## (101) surface of α-cristobalite SiO2 with a single-silanol density of 4.9 nm⁻², surface O atom (bonded to Si, and to Si of the adsorbate; 0.1 Å above the adsorbate-free surface's top heavy atom) beside the adsorbed product of the step O-SiH(NMe2)2* + H2O → O-SiH(NMe2)(OH)* + HNMe2 (earlier: SiH(NMe2)3 binds at O-H and loses NMe2 as HNMe2), at a coverage of 0.61/nm²
PBEsol ΔSCF on r²SCAN+rVV10 geometries results
remark: its lab check passed, but had no case like this; the product may have lower forms
O 1s core ionization energy (relative to the vacuum level of the surface with no adsorbate, calibrated using one experimental peak): 537.82 eV
ΔE_B(O 1s) relative to the substrate line: -0.12 eV

## Ir (Fm-3m), (223) slab, unreconstructed (111) vicinal
r²SCAN+rVV10 on rescaled PBEsol geometries results
remark: not checked against measurements
surface energy: 3.20 J/m2

## Mn at a Cu site of the [001] Σ5 (310) symmetric tilt grain boundary in θ-CuAl2, solute coverage of one atom per 0.91 nm²
DFT-r2SCAN results
remark: not checked against measurements
solute segregation energy to the energetically preferred site from a substitutional site in bulk CuAl2 (negative if bound): 0.06 eV

## a-InGaZnO (In:Ga:Zn = 1:1:2) with one O atom replaced by Cl, O site, host d(O–Zn) = 1.93, 2.01, 2.11 Å and d(O–In) = 2.08 Å, E_F = E_CBM, μ = ½E(Cl2) and ½E(O2)
DD-PBE0 results
remark: a learned potential made the glass; not checked against measurements; one site in one model
ΔE_f (charge +1): 1.72 eV

## Lu-substituted anatase TiO2 with 2 Lu on the Ti sublattice and 1 vacancy on the O sublattice per 16 f.u., minimum-energy configuration among those examined, at zero applied stress
DFT-PBEsol results
remark: the same calculation in r2SCAN+rVV10 missed its lab check; the rutile cell can't hold a distortion that may lower it; these methods wrongly put other TiO2 phases below rutile
energy relative to rutile: -44.8 meV per formula unit

## Ta(NtBu)(NEt2)3 adsorbed on hydroxylated monoclinic HfO2(-111), with 2.3 terminal OH and 2.3 bridging OH per nm², coverage 0.57 per nm², reacted: TaC16H40N4 (with H from the surface, on O)
RPBE-D3//r²SCAN+rVV10 results
remark: not checked against measurements; other products may be lower
reactive chemisorption energy, gas-phase reference (negative = exothermic): -1.73 eV

## amorphous multicomponent oxide with In, Ga and Zn cations in a mole ratio of 1:3:6, Zn atom (bonded to 4 O and 1 H; to 4 O without the defect; 2.08 Å from the defect) at interstitial H (charge -1; as H on metal; nearest metals Ga at 1.6 Å, Zn at 2.1 Å, In at 2.7 Å, Zn at 3.2 Å and Ga at 3.3 Å)
DFT-r2SCAN results
remark: not checked against measurements; a learned potential made the glass; usually not the lowest form at this charge; includes a lasting rearrangement of the glass; without the cell's charged background, about 0.2 eV higher per unit of positive charge; with the core hole its sign may differ
Zn 1s binding energy shift in the initial-state approximation, relative to the Zn mean in the pristine film: -0.28 eV
initial-state Zn 1s core-level binding energy shift relative to the same atom in the defect-free structure: -0.41 eV

## Ni2TaAl (Fm-3m), r2SCAN structure
HSE06 + Boltzmann transport with a constant mean free path results
remark: the same calculation in r2SCAN missed its lab check; the lattice has imaginary phonons at 295 K in one or more functionals
weak-field ordinary Hall coefficient at 295 K: 3.21 ×10⁻¹⁰ m³/C